fluorine-passivated Si(100)-2×1 surface with one fluorine atom on each dimer atom, etch step (*Si)2(*SiF)SiF → the surface without it + SiF2(g) (SiF2 leaving, with its neighbour's F; doped with As; As in place of a subsurface Si, two bonds from the site), periodic slab with a lateral area of 1.18 nm²
functional: RPBE//r2SCAN+rVV10
remark: r2SCAN+rVV10 missed its lab check on desorption; for the first to leave a perfect terrace; for very heavy doping, and the dopant's effect is uncertain by about 0.1 eV
E_des of the gaseous product: -0.11 eV

clean (110) facet of GaAs, etch step *Ga + *AsH2 + HCl(g) → *Ga-Cl + AsH3(g) (HCl turning AsH2 into AsH3; once the site has reacted with 2 HCl), periodic slab with a lateral area of 1.35 nm²
functional: RPBE//r2SCAN+rVV10
remark: not checked against measurements; a better way to the gas may need less
E_des of the gaseous product: -0.25 eV

InF₃(011̄2), ligand transfer F* + BBr3 → Br* + BFBr2, which hands Br to a top In atom (originally bonded to 6 F), lateral cell area of 1.17 nm²
functional: r2SCAN+rVV10
remark: not checked against measurements; includes a rearrangement after desorption
E_des(product): 0.09 eV

hydroxylated α-Al2O3(0001), with 15.3 bridging OH per nm², reaction O-H* + Ta(NtBu)(NEt2)3 → O-Ta(NtBu)(NEt2)2* + HNEt2 (first ligand exchange), 1.37 nm² cell
functional: ωB97M-V//r2SCAN+rVV10
remark: not checked against measurements; includes a rearrangement after desorption
energy required to desorb the gaseous product: -0.60 eV

uncovered monoclinic HfO₂ (1̄11), etch step *OH + *OH → *O + H2O(g) (H2O forming from OH and a neighbouring OH; once the site has reacted with 2 HF), lateral cell area of 1.31 nm²
functional: r2SCAN+rVV10
remark: not checked against measurements; a better way to the gas may need less; other bonds change too; the reference surface relaxed to a lower form
E_des(product): 1.94 eV

clean TiN(100) slab, etch step *NH2 + *NH → *N + NH3(g) (NH3 forming from NH2 and a neighbouring NH; once the site has reacted with 3 HF), lateral cell area of 1.16 nm²
functional: rev-vdW-DF2//r2SCAN+rVV10
remark: not checked against measurements; a better way to the gas may need less; the reference surface relaxed to a lower form
E_des(product): 1.49 eV

F-decorated α-quartz SiO₂(0001), 9.7 F per nm², etch step (*O)SiF3 + Cl(g) → *O• + SiClF3(g) (Cl• breaking the last Si-O back bond, from the Si side; once the site has reacted with 1 HF), lateral cell area of 1.44 nm²
functional: RPBE//r2SCAN+rVV10
remark: not checked against measurements
E_des(product): -0.25 eV

Ru(101̄0) with 1.1×10¹⁴ cm⁻² O adsorbed on the terrace, etch step *Ru + *O → RuO(g) (the Ru is an adatom, and takes O from the terrace), lateral cell area of 0.92 nm²
functional: r2SCAN+rVV10
remark: not checked against measurements; a structure isn't fully relaxed; its electronic state is in doubt; r2SCAN+rVV10's magnetism here may be an artefact; the open-shell product is less sure
E_des(product): 6.16 eV

Ge(100)-(2×1) with one SH and one H on each dimer, all SH on the same side of the dimer row, etch step (*Ge)2(*GeH)Ge(SH) + HF(g) + H2O(g) → (*Ge)(*GeH)GeF(SH) + *GeH + H2O(g) (HF breaking the Ge-Ge back bond, with H2O as the proton's relay), Ge site with initial Ge–S 2.26 Å and Ge–Ge 2.45/2.46/2.50 Å, 1.28 nm² cell
functional: RPBE//r2SCAN+rVV10
remark: not checked against measurements; a better way to the gas may need less
E_des(product): -0.01 eV

hydroxylated hexagonal La₂O₃(0001) (10.0 OH nm⁻²), reaction O-H* + Zr(NMe2)4 → O-Zr(NMe2)3* + HNMe2 (first ligand exchange), 1.20 nm² slab cell
functional: rev-vdW-DF2//r2SCAN+rVV10
remark: not checked against measurements; includes a rearrangement after desorption
energy required to desorb the gaseous product: -0.26 eV

a-Si₃N₄ slab carrying 4.3 F and 4.3 NH per nm² of surface, etch step (*N)2(*NH)SiF + HF(g) + HF(g) → (*N)(*NH)SiF2 + *NH + HF(g) (HF breaking the Si-N back bond (to *N), with a second HF as the proton's relay), attack on the 1.80 Å bond of the Si with pre-reaction bonds to F (1.59 Å) and N (1.69, 1.80, 1.84 Å), in a cell of 1.16 nm²
functional: rev-vdW-DF2//r2SCAN+rVV10
remark: not checked against measurements; a better way to the gas may need less; a ligand bridges two atoms, which the equation doesn't show; its edge-sharing tetrahedra may be unusually reactive; one patch of a glass that a learned potential made; one site of one small amorphous model; the surface is metastable, as it has a lower form
E_des of the gaseous product: 0.48 eV

uncovered monoclinic WO₃ (001), etch step *W + *OH + HCl(g) → *W-Cl + H2O(g) (HCl turning OH into H2O; once the site has reacted with 1 HCl), lateral cell area of 1.08 nm²
functional: r2SCAN+rVV10
remark: not checked against measurements; a better way to the gas may need less
E_des(product): 2.30 eV